Calculated properties

[N12] Au7Cd3 (space group C2/m): energy of formation = -0.14 eV per atom
[r2SCAN+rVV10] TiNi3Zn2 (space group P-3m1): energy of formation = -0.35 eV per atom
[GGA-PBEsol] Ti2TaMn3 (space group P4/mmm): energy of formation = -0.30 eV per atom
[PET-OMat-S (machine-learned potential)] La5Ag4Sn (space group P4/mmm): energy of formation = -0.37 eV per atom
[GGA-PBEsol] Ca2Sc2AlSe6 (space group C2/m): energy of formation = -1.61 eV per atom
[rVV10] Cd2ZnSeTe2 (space group I-4m2) (remark: doubtful: it includes the strain energy of another functional's geometry): energy of formation = -0.44 eV per atom
[MACE-MPA-0 (machine-learned potential)] Al3B4N6As (space group R3m): energy of formation = -0.72 eV per atom
[PET-MAD-S 1.6 (machine-learned potential)] LiSbS (space group P21/m): energy of formation = -0.84 eV per atom
[vdW-DF] Sr2Sn2Bi (space group Cmmm) (remark: doubtful: it includes the strain energy of another functional's geometry): energy of formation = -0.63 eV per atom
[r2SCAN meta-GGA] Cs2K2Ta3BiO12 (space group Fmmm): energy of formation = -2.38 eV per atom
[optPBE-vdW] eta-carbide-type Ti3Cu3O (remark: doubtful: it includes the strain energy of another functional's geometry): energy of formation = -0.89 eV per atom
[GGA-PBEsol] VRuCoGa (space group P4mm): energy of formation = -0.33 eV per atom